{"formula": "monoclinic Sc₂GeSiO₇", "sg": "Cm", "xc": "GGA-PBE", "conduction-band effective mass [m0]": 2.38}
{"formula": "cubic PbCsF₃", "case": "-0.75% biaxial strain in the (001) plane", "xc": "GGA-PBE", "E(ε) − E(0) [meV atom⁻¹]": 1.145, "mean in-plane stress (negative in compression) [GPa]": -0.712}